Calculations on a technetium-on-germanium substitution in rutile germanium dioxide [P42/mnm] (charge 0, spin 3/2, about D2h symmetry) with r2SCAN on HSE06 geometries yield a summed spin population Σρ(Ge) of 0.06 electrons, a summed spin population Σρ(O) of 0.63 electrons and a summed spin population Σρ(Tc) of 2.31 electrons.
With DD-PBE0 on HSE06 geometries, we obtain for hydrogen at an interstitial site in diamond-cubic germanium (at the measured lattice, charge 0, spin 1/2, about D3d symmetry) (remark: this charge is never the stable one; probably depends on the cell's size) a summed spin population Σρ(Ge) of 0.96 electrons and a summed spin population Σρ(H) of 0.04 electrons.